Simulation summary

Within r2SCAN+DMFT at 600 K with no U on the anions, Mg7Ti9N16 [R-3m] (double counting: following, bands: r2scan, kelvin: 600, wavelength: 5000) is found to have an E_g from paramagnetic DMFT optics of 0.0 eV, a DMFT-calculated reflectivity R at λ = 5000 nm of 86 %, an α_sol (flat surface, DMFT) of 71 % and a T_vis of a 10 nm metal film from DMFT of 66 %. Ca3LaTi4N8 [Cmm2] (double counting: following, bands: r2scan, kelvin: 600, wavelength: 5000) was studied in r2SCAN+DMFT at 600 K with no U on the anions, where its E_g from paramagnetic DMFT optics equals 0.0 eV, its DMFT-calculated reflectivity R at λ = 5000 nm equals 78 %, its α_sol (flat surface, DMFT) equals 75 % and its T_vis of a 10 nm metal film from DMFT equals 72 %. Within r2SCAN+DMFT at 600 K with no U on the anions, Mg3Ti4N7 [R3] (double counting: following, bands: r2scan, kelvin: 600, wavelength: 5000) is found to have an E_g from paramagnetic DMFT optics of 0.0 eV, a DMFT-calculated reflectivity R at λ = 5000 nm of 89 %, an optical absorption coefficient α at λ = 5000 nm (DMFT) of 26.9 per μm, a DMFT optical spectral weight below 0.5 eV relative to band theory of 93 %, an α_sol (flat surface, DMFT) of 70 % and a T_vis of a 10 nm metal film from DMFT of 62 %. NaMgMn2GeAs [P4mm] (double counting: fixed, bands: r2scan, kelvin: 600, wavelength: 5000) was studied in r2SCAN+DMFT at 600 K with no U on the anions and a fixed double counting, where its E_g from paramagnetic DMFT optics equals 0.0 eV, its DMFT-calculated reflectivity R at λ = 5000 nm equals 68 %, its optical absorption coefficient α at λ = 5000 nm (DMFT) equals 13.6 per μm, its DMFT optical spectral weight below 0.5 eV relative to band theory equals 67 %, its α_sol (flat surface, DMFT) equals 55 % and its T_vis of a 10 nm metal film from DMFT equals 37 %. Y2Mn3Fe [R-3m] (double counting: fixed, bands: r2scan, kelvin: 600, wavelength: 5000) was studied in r2SCAN+DMFT at 600 K with a fixed double counting, where its E_g from paramagnetic DMFT optics equals 0.0 eV, its DMFT-calculated reflectivity R at λ = 5000 nm equals 83 %, its optical absorption coefficient α at λ = 5000 nm (DMFT) equals 26.3 per μm, its DMFT optical spectral weight below 0.5 eV relative to band theory equals 90 %, its α_sol (flat surface, DMFT) equals 38 % and its T_vis of a 10 nm metal film from DMFT equals 23 %. Within r2SCAN+DMFT at 600 K with no U on the anions and a fixed double counting, Zn6Mn5Ge2SiN14 [P1] (double counting: fixed, bands: r2scan, kelvin: 600, wavelength: 5000) is found to have an E_g from paramagnetic DMFT optics of 0.0 eV, a DMFT-calculated reflectivity R at λ = 5000 nm of 73 %, an optical absorption coefficient α at λ = 5000 nm (DMFT) of 15.9 per μm, a DMFT optical spectral weight below 0.5 eV relative to band theory of 93 %, an α_sol (flat surface, DMFT) of 66 % and a T_vis of a 10 nm metal film from DMFT of 54 %. Within r2SCAN+DMFT at 600 K with no U on the anions, Ti2N2F [I4/mmm] (double counting: following, bands: r2scan, kelvin: 600, wavelength: 633) is found to have an E_g from paramagnetic DMFT optics of 0.0 eV and a DMFT luminous transmittance of a 10 nm thick film of 79 %. CaFeB4 [Pbam] (double counting: fixed, bands: r2scan, kelvin: 600, wavelength: 5000) was studied in r2SCAN+DMFT at 600 K with a fixed double counting, where its E_g from paramagnetic DMFT optics equals 0.0 eV, its DMFT-calculated reflectivity R at λ = 5000 nm equals 74 %, its optical absorption coefficient α at λ = 5000 nm (DMFT) equals 16.6 per μm, its DMFT optical spectral weight below 0.5 eV relative to band theory equals 81 %, its α_sol (flat surface, DMFT) equals 54 % and its T_vis of a 10 nm metal film from DMFT equals 28 %.